{"formula": "RuMnLaBaO₆", "sg": "I4̄", "xc": "DFT (r2SCAN)", "mean density of states in a window of roughly ±0.2 eV centred on EF [states/eV per atom]": 0.183, "electron spin polarization in an energy window around EF [%]": -59.27, "maximum atom-resolved spin moment [μB]": 3.683}
{"formula": "Ir₂Sb₃N", "sg": "P2₁", "xc": "SG4", "computed bandgap [eV]": 0.00}
{"formula": "SnWTi₂", "sg": "Cmcm", "case": "+0.75% shear strain between [010] and [001]", "xc": "DFT (r2SCAN)", "mean density of states in a window of roughly ±0.2 eV centred on EF [states/eV per atom]": 0.341, "strain energy per atom [meV/atom]": 0.188, "tangential stress [GPa]": 0.458}
{"formula": "A15 AlV₃", "xc": "DFT (r2SCAN)", "volume per atom [Å3/atom]": 13.7}
{"formula": "Sc₃InN₄", "sg": "R3m", "case": "+2.4% biaxial strain in the (0001) plane", "xc": "evGW0@r²SCAN", "computed bandgap [eV]": 2.54}
{"formula": "Zr3Pd4Sb2As2", "sg": "I-42m", "case": "on the lattice of Zr3Ni4Sb2As2", "xc": "DFT-PBEsol", "mean density of states in a window of roughly ±0.4 eV centred on EF [states/eV per atom]": 0.385}
{"formula": "Mn₂CaAs₂", "sg": "P3̄m1", "xc": "PBEsol+DMFT", "remark": "not the ground state", "maximum long-time d-shell magnetic moment in the paramagnetic phase [μB]": 2.887, "max. instantaneous d moment [μB]": 3.214}
{"formula": "Mo₆Ta₅Nb", "sg": "Immm", "xc": "BEEF-vdW", "remark": "doubtful: it includes the strain energy of another functional's geometry", "formation enthalpy [eV/atom]": -0.18}
{"formula": "HfSnO4", "sg": "P-4m2", "xc": "DFT-PBEsol", "volume per atom [Å3/atom]": 11.2}
{"formula": "ScPS2Se2", "sg": "P1", "xc": "GW (G0W0 from r²SCAN)", "computed min. direct gap [eV]": 2.195}
{"formula": "PdNiSb4", "sg": "P4/mmm", "xc": "DFT (r2SCAN)", "mean density of states in a window of roughly ±0.2 eV centred on EF [states/eV per atom]": 0.304}
{"formula": "SnGa₂ZnO₆", "sg": "R3", "case": "+1% uniaxial strain along [11-20]", "xc": "hybrid DFT (HSE06)", "computed bandgap [eV]": 3.70}